Computed values

compound & symmetry & system & functional & remark & result \\
\hline
clean monoclinic ZrO$_2$($\bar{1}$11) surface & - & reaction Zr(tfac)* + Htfac(g) → Zr(tfac)2* + H* (on O) (tfac = trifluoroacetylacetonate) at a top Zr atom (originally bonded to 6 O), 1.33 nm² cell & HSE06-D3(BJ)//r²SCAN+rVV10 & not checked against measurements; a state may be metastable; crowded by its periodic images & energy change on ligand uptake -1.98 eV \\
clean (100)-oriented tungsten surface & - & one impact of a neutral 8 eV He atom, incident along the normal, on a line that passes 0.70 Å from W at the top and 1.57 Å from W 1.5 Å below the top, slab at 0 K, at the moment of the greatest force on the projectile & RPBE on r²SCAN geometries & not checked against measurements; one trajectory, not a mean & potential energy referenced to the undisturbed surface and a distant projectile 6.33 eV \\
InGaZnO$_4$ quenched into the amorphous state at 270 K ps⁻¹ & - & In atom (neighbours O at 2.06, 2.09, 2.09, 2.18 and 2.51 Å; nearest metal Zn at 3.03 Å; 3.67 Å from the defect) at an O vacancy (charge +1; the missing O was bonded to 1 In and 2 Ga; nearest metals Ga at 1.5 Å, Ga at 1.7 Å, In at 2.4 Å, In at 3.4 Å and In at 3.7 Å) & r2SCAN & a learned potential made the glass; this form is never the stable one in HSE06 & local s spin magnetization inside the PAW sphere 0.002 electrons; p-orbital spin population in the atom's PAW sphere 0.000 electrons; d spin density integrated over the atom's PAW sphere 0.000 electrons \\
α-cristobalite SiO$_2$(101) slab bearing 4.9 single silanols (≡Si-OH) per square nanometer of surface & - & band of the torsion of OH bonded to Si (2 modes per cell) at the reacting site before the step Hf-O-H* + SiCl4 → Hf-O-SiCl3* + HCl (earlier: HfCl4 binds at O-H and loses Cl as HCl, then H2O replaces the grafted group's Cl with OH, releasing HCl (three times)), 1.6 nm² cell & r²SCAN+rVV10 & such values missed their lab check in r2SCAN+rVV10 & harmonic vibrational frequency (intensity-weighted average) 829 cm^-1 \\
gas-phase dissociative electron attachment e⁻ + TaCl5(NCMe) → TaCl4(NCMe) + Cl⁻ & - & NCMe: acetonitrile & ωB97M-V//ωB97X-D3(BJ) & not checked against measurements & thermochemical onset at 0 K -0.10 eV \\
diamond cubic Si & Fd-3m & Ga on Si's site next to Sn on Si's site, charge 0, spin 1/2, about C3v symmetry, nucleus: Ga with 3 Si at 2.36 to 2.37 Å and 1 Sn at 2.66 Å, part of the defect, 2.66 Å from the atom with the most spin & HSE06 & probably depends on the cell's size; the isotropic part lacks core polarization & A$_{iso}$(⁶⁹Ga) -11.5 MHz; ⁶⁹Ga anisotropic hyperfine parameter b (A∥ = a + 2b) 41.3 MHz \\
chlorine-covered silicon (001) 2×1 surface & - & reaction H2(g) + Cl* → H* + HCl(g) (exchange with a surface group; the two bonds swap partners) at a surface Ge atom next to Ge, 2.36 nm² cell & ωB97M-V//r²SCAN+rVV10 with a CCSD(T) cluster correction & not checked against measurements & ΔE‡ (from the adsorbed state) 1.95 eV; transition state energy with respect to the isolated reactants 1.91 eV; reverse barrier from the adsorbed products 1.67 eV \\
NiSi & Pnma & free-standing 0.84 nm thick (001) film, 12 atomic layers, both faces Si-terminated and cut 0.59 Å above the next Ni layer, with 5.9 N atoms/nm² adsorbed in an ordered layer on the top face, 300 K, current along [010] & PBEsol on rescaled r²SCAN geometries & not checked against measurements & ballistic conductance per unit width at E − E$_F$ = -0.2 eV 7.04 G₀/nm; ballistic conductance per unit width at E − E$_F$ = -0.1 eV 7.24 G₀/nm; ballistic conductance per unit width at E − E$_F$ = +0.1 eV 7.18 G₀/nm; ballistic conductance per unit width at E − E$_F$ = +0.2 eV 7.08 G₀/nm \\